CCSD(T)//ωB97X-D3(BJ) gives dissociative ionization of gaseous BCl(PH<sub>3</sub>) by electron impact to give BCl + PH<sub>3</sub>⁺ + 2 e⁻ (remark: not checked against measurements; a ground state's spin is unsure; the neutral has a lower form) an E<sub>th</sub> (thermochemical, 0 K) of 9.81 eV. B2GP-PLYP-D3(BJ)//ωB97X-D3(BJ) gives the gas-phase dissociative ionization e⁻ + MgCl(OtBu) → MgCl + OtBu⁺ (rearranged) + 2 e⁻ (remark: not checked against measurements) an E<sub>th</sub> (thermochemical, 0 K) of 9.97 eV.